Simulation summary

## orthorhombic AlNbCl8 [Cmcm]
an optimally tuned hybrid (PBE-based, with a spin-orbit correction) results
calculated Eg^dir − Eg (optimally tuned hybrid): 0.03 eV

## 2H-CuGaO2 [P6_3/mmc]
an optimally tuned hybrid (PBE-based, with a spin-orbit correction) results
calculated Eg^dir − Eg (optimally tuned hybrid): 1.36 eV

## cubic Sc2O3 [Ia-3]
an optimally tuned hybrid (PBE-based) results
calculated Eg^dir − Eg (optimally tuned hybrid): 0.00 eV
optimally tuned short-range exact-exchange fraction: 26.3 %
spatial spread of the Wannier orbital on which the hybrid functional is tuned: 1.09 Å²

## Cd3ZnTe4 [I-42m]
an optimally tuned hybrid (PBE-based, with a spin-orbit correction) results
calculated Eg^dir − Eg (optimally tuned hybrid): 0.00 eV

## Ag2InBSe4 [I-4]
an optimally tuned hybrid (PBE-based, with a spin-orbit correction) results
calculated Eg^dir − Eg (optimally tuned hybrid): 0.04 eV

## monoclinic K2Zn2O3 [P2_1/c]
an optimally tuned hybrid (PBE-based, with a spin-orbit correction) results
calculated Eg^dir − Eg (optimally tuned hybrid): 0.00 eV

## Sr2Hf7O16 [R-3]
an optimally tuned hybrid (PBE-based, with a spin-orbit correction) results
calculated Eg^dir − Eg (optimally tuned hybrid): 0.18 eV

## brookite TiO2 [Pbca]
an optimally tuned hybrid (PBE-based) results
calculated Eg^dir − Eg (optimally tuned hybrid): 0.00 eV
optimally tuned short-range exact-exchange fraction: 21.3 %
spatial spread of the Wannier orbital on which the hybrid functional is tuned: 1.10 Å²

## monoclinic Cs2SnSe3 [C2/m]
an optimally tuned hybrid (PBE-based, with a spin-orbit correction) results
calculated Eg^dir − Eg (optimally tuned hybrid): 0.00 eV

## rhombohedral ZnAlAsSe [R3m]
an optimally tuned hybrid (PBE-based, with a spin-orbit correction) results
calculated Eg^dir − Eg (optimally tuned hybrid): 0.00 eV

## tetragonal AgBiF4 [P4/mmm]
an optimally tuned hybrid (PBE-based, with a spin-orbit correction) results
calculated Eg^dir − Eg (optimally tuned hybrid): 0.06 eV

## orthorhombic AgGaTeSe [I2_12_12_1]
an optimally tuned hybrid (PBE-based, with a spin-orbit correction) results
calculated Eg^dir − Eg (optimally tuned hybrid): 0.00 eV

## triclinic Ag2CdGeTeSe3 [P1]
an optimally tuned hybrid (PBE-based, with a spin-orbit correction) results
calculated Eg^dir − Eg (optimally tuned hybrid): 0.00 eV

## orthorhombic AgCdVO4 [Pnma]
an optimally tuned hybrid (PBE-based, with a spin-orbit correction) results
calculated Eg^dir − Eg (optimally tuned hybrid): 0.11 eV

## tetragonal Li7O2Br2Cl [I4/mmm]
an optimally tuned hybrid (PBE-based, with a spin-orbit correction) results
calculated Eg^dir − Eg (optimally tuned hybrid): 0.19 eV

## rhombohedral Cu12VAs3S16 [R3c]
an optimally tuned hybrid (PBE-based, with a spin-orbit correction) results
calculated Eg^dir − Eg (optimally tuned hybrid): 0.00 eV

## tetragonal Si2BAs [I-42d]
an optimally tuned hybrid (PBE-based, with a spin-orbit correction) results
calculated Eg^dir − Eg (optimally tuned hybrid): 0.00 eV

## orthorhombic RbYZnS3 [Cmcm]
an optimally tuned hybrid (PBE-based, with a spin-orbit correction) results
calculated Eg^dir − Eg (optimally tuned hybrid): 0.11 eV

## Bi2(SeO3)2(SeO4) [C2/c]
an optimally tuned hybrid (PBE-based, with a spin-orbit correction) results
calculated Eg^dir − Eg (optimally tuned hybrid): 0.11 eV

## kesterite Ag2ZnSnS4
an optimally tuned hybrid (PBE-based, with a spin-orbit correction) results
calculated Eg^dir − Eg (optimally tuned hybrid): 0.00 eV

## tetragonal Mg2SeS [P-4m2]
an optimally tuned hybrid (PBE-based, with a spin-orbit correction) results
calculated Eg^dir − Eg (optimally tuned hybrid): 0.00 eV

## cubic Mg3ZnO4 [Pm-3m]
an optimally tuned hybrid (PBE-based, with a spin-orbit correction) results
calculated Eg^dir − Eg (optimally tuned hybrid): 1.05 eV

## CuCd2GaSe4 [I-42m]
an optimally tuned hybrid (PBE-based, with a spin-orbit correction) results
calculated Eg^dir − Eg (optimally tuned hybrid): 0.00 eV

## scheelite CaWO4
an optimally tuned hybrid (PBE-based, with a spin-orbit correction) results
calculated Eg^dir − Eg (optimally tuned hybrid): 0.00 eV

## NaSi2N3 [Cmc21]
an optimally tuned hybrid (PBE-based) results
calculated Eg^dir − Eg (optimally tuned hybrid): 0.08 eV
optimally tuned short-range exact-exchange fraction: 29.4 %
spatial spread of the Wannier orbital on which the hybrid functional is tuned: 1.33 Å²

## trigonal CaCu2S2 [P-3m1]
an optimally tuned hybrid (PBE-based, with a spin-orbit correction) results
calculated Eg^dir − Eg (optimally tuned hybrid): 0.00 eV

## orthorhombic KCuO [Cmcm]
an optimally tuned hybrid (PBE-based, with a spin-orbit correction) results
calculated Eg^dir − Eg (optimally tuned hybrid): 0.01 eV

## tetragonal Cu2InBS4 [I-4]
an optimally tuned hybrid (PBE-based, with a spin-orbit correction) results
calculated Eg^dir − Eg (optimally tuned hybrid): 0.05 eV

## Zn3Se2S [Cc]
an optimally tuned hybrid (PBE-based, with a spin-orbit correction) results
calculated Eg^dir − Eg (optimally tuned hybrid): 0.00 eV

## orthorhombic MgSiAsP [I2_12_12_1]
an optimally tuned hybrid (PBE-based, with a spin-orbit correction) results
calculated Eg^dir − Eg (optimally tuned hybrid): 0.00 eV

## trigonal Na3ScBr6 [P-31c]
an optimally tuned hybrid (PBE-based, with a spin-orbit correction) results
calculated Eg^dir − Eg (optimally tuned hybrid): 0.02 eV

## monoclinic BiCuO2 [P2_1/m]
an optimally tuned hybrid (PBE-based, with a spin-orbit correction) results
calculated Eg^dir − Eg (optimally tuned hybrid): 0.38 eV